DFT results

## van der Waals stack of 4 WS₂ monolayers arranged as AbA/BcB/AbA/BcB, atomic planes listed from the bottom, A/B/C for anions and a/b/c for cations
HSE06 on r²SCAN+rVV10 geometries results
remark: not checked against measurements
contribution of layer 1 from the bottom to the conduction band minimum: 0.00 %
contribution of layer 2 from the bottom to the conduction band minimum: 0.00 %
contribution of layer 3 from the bottom to the conduction band minimum: 100 %
contribution of layer 4 from the bottom to the conduction band minimum: 0.00 %

## 4-layer stack of InSe in AbbA BccB CaaC AccA stacking, atomic planes listed from the bottom, A/B/C for anions and a/b/c for cations
rev-vdW-DF2 with spin-orbit coupling results
remark: not checked against measurements
contribution of layer 1 from the bottom to the conduction band minimum: 22 %
contribution of layer 2 from the bottom to the conduction band minimum: 27 %
contribution of layer 3 from the bottom to the conduction band minimum: 28 %
contribution of layer 4 from the bottom to the conduction band minimum: 24 %